Calculated properties

Within PBEsol ΔSCF on r²SCAN+rVV10 geometries, a C atom (in C2H6GaO3; bonded to 3 H and O) of the adsorbed product of the step O-GaMe2* + O3 → O-GaMe(OOOMe)* (earlier: GaMe3 binds at O-H and loses Me as CH4) on α-cristobalite SiO₂(101) slab with single (Q3) silanols at a coverage of 4.9 nm⁻² (coverage 0.61 per nm²) (remark: not checked against measurements; the product may have lower forms) is found to have an EB(C 1s) − EB(C 1s, C bonded to 3 H and Ga in gas-phase GaMe3) of 1.77 eV. Within r²SCAN ΔSCF on r²SCAN+rVV10 geometries, a C atom (in a molecule with no bond to the surface; bonded to 4 C) of intact adsorbed tBuCOOH on hydroxylated alpha-phase Al₂O₃ (0001) with 15.3 × 10¹⁴ bridging OH groups per cm² (coverage 0.73 per nm²) (remark: not checked against measurements) is found to have a core-level C 1s binding-energy shift (relative to C bonded to 4 C in gaseous tBuCOOH) of -1.12 eV, an initial-state part of the C 1s shift (relative to C bonded to 4 C in gaseous tBuCOOH) of -0.37 eV and a final-state (screening) part of the C 1s shift (relative to C bonded to 4 C in gaseous tBuCOOH) of -0.75 eV. A C atom (in C5H7O2; bonded to 3 H and C; C-C 1.50 Å) of reacted acetylacetone (enol) (split into C5H7O2 (on Hf) and H (on O)) on hydroxylated monoclinic HfO2(-111), with 2.3 terminal OH, 2.3 bridging OH and 2.3 H2O per nm² (coverage 0.76 per nm²) was studied in HSE06 ΔSCF on r²SCAN+rVV10 geometries (remark: not checked against measurements; other products may be lower), where its C 1s core-level shift (CLS) referenced to the C atom bonded to 3 H and one C, 1.49 Å from the adjacent heavy atom, in an isolated acetylacetone molecule equals -0.83 eV.